Computed values

HSE06 on r2SCAN geometries gives an extra Ru atom in amorphous In2O3 (charge +4, Fermi level at mid-gap, mean over cells' lowest sites) (remark: not checked against measurements; a learned potential made the glass; charge or spin leaves the guest in some cells; an electronic state is unsure) a solution energy (against a free Ru atom) of -8.36 eV.
RPBE on r2SCAN geometries gives Ru interstitial in a-Ru72B28 (relaxed from the largest voids, mean over sites) (remark: not checked against measurements; a learned potential made the glass) a solution energy (against bulk Ru) of 0.78 eV.